First-principles data

| formula | space group | case | theory | remark | formation energy E_f [eV] |
|---|---|---|---|---|---|
| ordered W0.25Mo0.75 | Pm-3n | neutral hydrogen interstitial defect (H_i), 32-atom simulation cell, W-rich chemical potentials | GGA-PBEsol | - | 0.09 |
| RuCuO4 | Pnc2 | neutral oxygen vacancy defect (v_O) (next to 2 Cu and 1 Ru), pure-element reservoirs, 24-atom supercell | r²SCAN | - | 1.48 |
| Ta4SiC2 | Cmcm | neutral hydrogen interstitial defect (H_i), pure-element reservoirs, 42-atom supercell | r²SCAN | - | 0.42 |
| Ir2ZnGa | Fm-3m | neutral Ir-on-Zn antisite, 32-atom cell, from the pure elements | r²SCAN | doubtful | 2.00 |
| Pd2F5 | P-1 | neutral F vacancy (site 5 of 5), 28-atom cell, F-rich | HSE | doubtful: it includes the strain energy of another functional's geometry | 1.67 |
| Ta6AlGe | Pm-3 | neutral C interstitial, 32-atom cell, from the pure elements | HSE | doubtful: it includes the strain energy of another functional's geometry | 0.83 |
| TaCu3 | P4/mmm | neutral Cu vacancy (8-fold site), 32-atom cell, Cu-rich | rMS-RPBEl | doubtful: it includes the strain energy of another functional's geometry | 1.03 |
| La5Ir2O12 | C2/m | neutral oxygen vacancy defect (v_O) (site 1 of 4), pure-element reservoirs, 38-atom supercell | MS1 | doubtful: it includes the strain energy of another functional's geometry | 3.31 |
| Ca4Ag3Bi8 | P-4m2 | neutral calcium vacancy defect (v_Ca) (11-fold site), pure-element reservoirs, 30-atom supercell | BEEF-vdW | doubtful: it includes the strain energy of another functional's geometry | 1.68 |
| monoclinic europium orthophosphate | - | neutral oxygen vacancy defect (v_O) (site 2 of 4), pure-element reservoirs, 24-atom supercell | MACE-MPA-0 (machine-learned potential) | - | 3.05 |
| Sc3SiC | Pm-3m | neutral C-on-Si antisite, 35-atom cell, from the pure elements | N12 | doubtful: it includes the strain energy of another functional's geometry | 4.79 |
| WPdNi6 | P4/mmm | neutral W vacancy, 32-atom cell, from the pure elements | r²SCAN | doubtful: the reference from which the result counts may be unsound | 2.13 |
| Ga2Al2BAs5 | Cm | neutral aluminum vacancy defect (v_Al) (site 1 of 2), pure-element reservoirs, 30-atom supercell | r²SCAN | - | 3.94 |
| Sc3ZrO | Pm-3m | neutral Sc vacancy, 40-atom cell, from the pure elements | HSE | doubtful: it includes the strain energy of another functional's geometry | 2.55 |
| YPd2Zn4 | P42/mnm | neutral zinc vacancy defect (v_Zn), pure-element reservoirs, 28-atom supercell | r²SCAN | - | 1.27 |
| SnZnSe2 | Pmmn | neutral Zn vacancy, 32-atom cell, from the pure elements | r²SCAN | - | 1.28 |